| compound | method | interface energy E$_{int}$ [J/m²] |
|---|---|---|
| CaSi on Si(111), with segregated Be | DFT (r2SCAN) | 0.69 |
| Y$_{3}$Ge$_{5}$/InGaAs$_{2}$(110) metal-semiconductor junction | DFT (r2SCAN) | -0.19 |
| strontium/zinc telluride (001) metal-semiconductor junction | DFT (r2SCAN) | -4.21 |
| titanium/aluminum arsenide (001) metal-semiconductor junction | DFT (r2SCAN) | -0.24 |